DFT results

* gas-phase reaction between WOCl4 and H2O yielding the addition product W(OH)2Cl4: r²SCAN-D4//ωB97X-D3(BJ) (remark: not checked against measurements) reaction enthalpy at 298 K -7.8 kJ/mol
* a 3-atom Ir cluster on bare α-Al2O3(0001), lowest form found, unreacted with the surface: r²SCAN+rVV10 (remark: this method missed its lab check; the flat form isn't level) binding energy per atom against isolated adatoms (positive if bound) 2.05 eV, energy to detach one atom as an isolated adatom 2.97 eV, energy per atom relative to the bulk metal 3.33 eV, binding energy per atom against free atoms (positive if bound) 4.25 eV
* gaseous (SiF3)2O, name: hexafluorodisiloxane: B2GP-PLYP-D3(BJ)//ωB97X-D3(BJ) (remark: the ion is at best metastable) adiabatic electron affinity -0.12 eV
* a-InGaZnO$_{4}$ (cooling rate 270 K/ps), O atom (bonded to 1 In, 1 Ga and 2 Zn; 3.63 Å from the defect) at an O vacancy (charge 0; the missing O was bonded to 1 In and 3 Zn; nearest metals In at 1.4 Å, Zn at 1.7 Å, Zn at 2.1 Å, Zn at 2.4 Å and Ga at 3.7 Å): HSE06 on r²SCAN geometries (remark: such values missed their lab check; a learned potential made the glass) quadrupole coupling C_Q of ¹⁷O -3.36 MHz
* Cu (Fm-3m), Mo-Cl pair (Mo on Cu's site and Cl on Cu's site), 108-site supercell, 3.96 Å apart, on lattice sites 3.57 Å apart, sharing no host neighbours: RPBE on rescaled r²SCAN geometries (remark: the same calculation in r2SCAN missed its lab check on indium's pairs in Cu and Ag) binding energy (positive if they attract) -0.083 eV
* hexagonal GaN, titanium substitutional on gallium (Ti$_{\mathrm{Ga}}$), charge 0, spin 1/2, about Cs symmetry, nucleus: N with 3 Ga at 1.93 to 1.94 Å and 1 Ti at 2.01 Å, 2.01 Å from the atom with the most spin, mean of 2 alike: r²SCAN on HSE06 geometries quadrupole coupling eQVzz/h of ¹⁴N -1.62 MHz, net spin on the atom (in its Voronoi cell) 0.012 electrons
* NO adsorbate on a Mo/Si-terminated (110) slab of tetragonal MoSi$_{2}$: optB88-vdW//rev-vdW-DF2 (remark: the same calculation in rev-vdW-DF2 missed its lab check on binding energies; some starts fell apart, so it may be short-lived) harmonic free energy of adsorption at 10 Pa (200 °C) -1.91 eV, harmonic free energy of adsorption at 10 Pa (300 °C) -1.65 eV, harmonic free energy of adsorption at 10 Pa (400 °C) -1.39 eV
* C (Fd-3m, no. 227), selenium substitutional (Se$_{\mathrm{C}}$), neutral, defect concentration 1 × 10²⁰ cm⁻³: r²SCAN + T-matrix and Boltzmann transport (remark: this method missed its lab check) lattice thermal conductivity at 300 K (free paths limited by boundaries to 20 nm) 56.4 W/(m K), lattice thermal conductivity at 300 K (free paths limited by boundaries to 100 nm) 129 W/(m K), lattice thermal conductivity at 300 K (free paths limited by boundaries to 1000 nm) 203 W/(m K)
* α-cristobalite SiO$_{2}$(101) surface with 4.9 single silanols/nm², etch step (*O)3Zr(OH) + HF(g) → (*O)3ZrF + H2O(g) (HF replacing OH; Zr in place of the reacting Si atom), supercell cross-section 1.63 nm²: HSE06-D3(BJ)//r²SCAN+rVV10 (remark: r2SCAN+rVV10 missed its lab check on barriers; a barrierless path may exist; a higher saddle may lie on the way; the saddle covers only a later part of the step; the saddle covers only part of the step) reverse barrier (from the adsorbed products) 0.05 eV
* single gas-phase pair of neutral Mn and Nb atoms, lowest electronic state found, positive when Nb carries the partial positive charge: scalar-relativistic r²SCAN dipole moment (0.25 Å apart) 5.68 D, dipole moment (0.3 Å apart) 3.43 D, dipole moment (0.35 Å apart) 2.81 D, dipole moment (0.4 Å apart) 1.60 D, dipole moment (0.45 Å apart) -0.09 D, dipole moment (0.5 Å apart) -1.02 D
* CH$_{3}$CH$_{2}$OH* → CH$_{3}$CH$_{2}$O* + H* on Rh(111) precovered with 6.0 Cl/nm², cell cross-section 1.01 nm^2: RPBE//rev-vdW-DF2 (remark: not checked against measurements) reaction energy (each species adsorbed separately) 0.73 eV
* vacancy-compensated Al-doped Pca2₁ Hf$_{0.5}$Zr$_{0.5}$O$_{2}$, Al on 6.25% of cation sites and vacancies on 1.56% of O sites, (111) film, 0% biaxial strain, Hf$_{15}$Zr$_{15}$Al$_{2}$O$_{63}$ SQS cell, single domain, axis 1 = long axis, axis 3 ∥ P (fluorite reference): r²SCAN+rVV10 (remark: not checked against measurements) piezoelectric constant e33 -1.45 C/m², piezoelectric constant e31 -1.76 C/m², piezoelectric constant e32 -1.70 C/m², piezoelectric constant e15 -0.29 C/m², piezoelectric constant e24 0.92 C/m²
* amorphous Si3N4 with 4.3 NH2 and 4.3 NH per nm², tetrakis(dimethylamido)zirconium adsorbed, 1.16 nm² cell, gas at 10 Pa: transition-state theory on HSE06-D3(BJ)//r²SCAN+rVV10 (remark: not checked against measurements; one patch of a glass that a learned potential made; the slab has a lower form) log10 of the equilibrium fractional coverage by the intact molecule, ignoring reactions (250 °C) -5.0
* reaction MoH2(cyclo[CCHCHCHCH])(Cp)* → MoH2(Cp)* + cyclo[CCHCHCHCH]* on Mo(110): RPBE//rev-vdW-DF2 (remark: this method puts whole depositions too far uphill) reaction energy (each species adsorbed separately) -0.04 eV
* a-In–Ga–Zn–O with cation ratio In:Ga:Zn = 2:1:2, Zn atom (bonded to 3 O; to 4 O without the defect; 1.76 Å from the defect) at an O vacancy (charge +2; the missing O was bonded to 1 In and 3 Zn; nearest metals Zn at 1.8 Å, Zn at 2.7 Å, In at 3.1 Å, Zn at 3.5 Å and Ga at 3.6 Å): r²SCAN (remark: such values missed their lab check; a learned potential made the glass; includes a lasting rearrangement of the glass) quadrupole coupling C_Q of ⁶⁷Zn 31.8 MHz, field-gradient asymmetry η 0.43
* cluster of 3 W atoms on the bare RuO$_{2}$(110) surface, lowest-energy configuration found, surface reaction allowed: GGA-PBEsol (remark: it reacts with the surface, and a lower structure may well be missing; the slab's magnetism may be an artefact) shortest W-W distance within the cluster 2.77 Å, shortest distance to a surface O atom 1.80 Å, net Bader charge on the cluster 5.88 e, net Hirshfeld spin moment on the cluster 0.0 μB, adhesion energy against the free cluster frozen in this shape (positive if bound) 23.55 eV
* gaseous Fe(CO)3(NH3), name: amminetricarbonyliron: binary-encounter-Bethe (BEB) theory on Hartree-Fock orbitals with an ωB97M-V threshold (remark: not checked against measurements; Hartree-Fock's electronic state may differ from DFT's) peak total electron-impact ionization cross section 14.1 Å², electron energy at the peak of the ionization cross section 94 eV
* monoclinic ZrO$_{2}$ of space group P21/c with a cation-site Ce fraction of 6.25%, dopants filling adjacent cation planes in sequence normal to the polar phase's b axis, Zr$_{30}$Ce$_{2}$O$_{64}$ cell at its equilibrium lattice parameters: HSE06 on r²SCAN+rVV10 geometries (remark: not checked against measurements) energy relative to the polar Pca21 phase -49.1 meV per formula unit
* cation-anion co-doped bulk Al$_{0.75}$Sc$_{0.25}$N in the graphite-like hexagonal phase (sheets held planar, Zn replacing 2.08% of cations and O replacing 2.08% of anions), stress-free, Al$_{35}$Sc$_{12}$ZnN$_{47}$O SQS supercell, one configuration: GGA-PBEsol (remark: not checked against measurements) energy relative to the wurtzite phase 85.2 meV per formula unit
* 70.5° [110] (0 0 1)/(-2 2 1) ATGB in RuAl (CsCl structure): PBEsol + Landauer transport (remark: the same calculation in r2SCAN missed its lab check on pure metals' clean boundaries; without spin, though a magnetic state lies lower) specific resistance 1.67 fΩ m², mean electron reflection probability (incident from the (0 0 1) grain) 67.8 %, mean electron reflection probability (incident from the (-2 2 1) grain) 70.0 %, Landauer conductance per area 0.4125 ×10¹⁵ S/m²
* gas-phase dissociative ionization e⁻ + IrMe(CO)2 → Ir(CO)2 + CH3⁺ + 2 e⁻: CCSD(T)//ωB97X-D3(BJ) (remark: not checked against measurements) thermochemical threshold energy at 0 K 12.17 eV
* Ni3Si (Pm-3m), O migration by the interstitial mechanism, at the highest saddle for diffusion in three dimensions, O next to 4 Ni and 2 Si: r²SCAN shortest O-Ni distance 1.94 Å, shortest O-Si distance 1.94 Å, distance of O from the nearest ideal Ni site 1.73 Å, length of O's hop 1.21 Å
* the gas-phase dissociative electron attachment e⁻ + Se(SiMe3)Cl → SeCl + SiMe3⁻: ωB97M-V//ωB97X-D3(BJ) (remark: not checked against measurements) thermochemical threshold energy at 0 K 2.49 eV
* interstitial molecular N$_{2}$ in amorphous indium zinc oxide (In:Zn = 1:3), site next to a void, relaxing at q = 0 to an N$_{2}$ molecule with one N–Zn bond of 2.50 Å and no metal bond on the other N, Fermi level at the CBM, referenced to gas-phase N$_{2}$: DD-PBE0 (remark: a learned potential made the glass; not checked against measurements; without dispersion; one site in one model) formation energy (charge 0) 1.41 eV